* Mg3SeTe2 (space group P-3m1, #164): revPBE theoretical VBM–CBM gap 0.59 eV
* NaIO2H2 (space group Cmcm), on the lattice of NaIO2F2: HSE06@PBE theoretical VBM–CBM gap 3.49 eV
* InAlO3 (space group Imma, #74), on the lattice of LaAlO3: HSE06@PBE theoretical VBM–CBM gap 2.72 eV
* Hf2ZrAl (space group Pmm2, #25): r2SCAN theoretical VBM–CBM gap 0.00 eV